DFT results

crystal  system  functional  remark  direct multiphonon capture cross-section at 300 K (hole capture at charge +1) [cm²]  direct multiphonon capture cross-section at 150 K (hole capture at charge +1) [cm²]  direct multiphonon capture cross-section at 450 K (hole capture at charge +1) [cm²]  direct multiphonon capture coefficient at 300 K (hole capture at charge +1) [cm³/s]  activation energy of the capture cross-section near 300 K (hole capture at charge +1) [eV]
m-hafnia  La-for-Hf substitution, net spin 3 μB at charge +2 and 2 μB at charge +1  HSE06 + one-dimensional multiphonon theory  the same atoms are lower as another defect; the host also self-traps holes; from an extrapolated curve; such values missed their lab check badly, and real capture can be far faster  2.9e-19  1.4e-21  3.3e-18  1.9e-12  0.17